Calculated properties

Formula  Space group  Method  Bulk modulus B0 [GPa]
La2NF  R-3m  r²SCAN  90
rhombohedral calcium rhodium boride (Ca3Rh7B2)  R-3m  r²SCAN  144
Pb27TiSn8Te36  Pmm2  r2SCAN+rVV10  40
orthorhombic PbBaO3  -  r2SCAN+rVV10  123
Nb2B3  Cmcm  r2SCAN+rVV10  291
orthorhombic nickel manganese oxide (Ni2Mn3O8)  Pmn21  r2SCAN+U+rVV10  176
Bi2InS4Cl  C2/m  r2SCAN+rVV10  49
tetragonal AlAgSiSe4  I-4  r2SCAN+rVV10  41